[rVV10] CdAsSe₃ [R3̄]: calculated band gap = 0.48 eV
[DFT (PBEsol)] ordered MgHfAs₀.₅P₁.₅ [Pm]: incompressibility = 93 GPa
[HSE06 hybrid DFT] Na₂SnZrSeS₃ [Pm]: me* = 0.60 m_e
[AM05] Zr₂AuAg [Pmmm]: E_form = -0.30 eV/atom
[HSE06 hybrid DFT] Zn₂C [P3̄m1] (remark: doubtful: the cell is unstable against strain in DFT): C11 = 192.4 GPa, C12 = 28.31 GPa, C13 = 1.93 GPa, C33 = 46.59 GPa, C44 = -21.80 GPa
[vdW-DF] SrLuAuS₃ [Cmcm] (remark: doubtful: it includes the strain energy of another functional's geometry): E_form = -1.70 eV/atom
[DFT (PBEsol)] ordered Sc₀.₈Al₀.₂N [Immm]: V/N = 10.7 Å^3/atom
[PET-MAD-S 1.6 (machine-learned potential)] HgAlTlSnBr₄ [Cm]: lowest Γ-point phonon frequency excluding acoustic modes (imaginary reported as negative) = 21.89 cm^-1